Simulation summary

## Rh2Ge on Si(110)
r2SCAN with HSE06 band edges results
electron barrier: 0.474 eV
hole barrier: 0.645 eV

## cubic TiN (100)/rhombohedral RbLuS2 (10-14) junction
r2SCAN+rVV10 results
shortest distance across: 2.42 Å
interface dipole: 0.340 eV